Calculated properties

(100) face of β-ZrF4, reaction Zr(CH3CN)2* + 4 F* → Zr vacancy + ZrF4(CH3CN)2(g) at a top Zr atom (originally bonded to 6 F), A = 1.54 nm² per surface cell by RPBE//r²SCAN+rVV10 (remark: not checked against measurements) → ΔE_des of the etch product 0.57 eV
6-coordinate surface site on α-AlF3(01-12), reaction Al(OH)* + 2 F* → Al vacancy + AlF2(OH)(g) at a top Al atom (originally bonded to 6 F), A = 1.92 nm² per surface cell by RPBE//r²SCAN+rVV10 (remark: not checked against measurements) → ΔE_des of the etch product 3.60 eV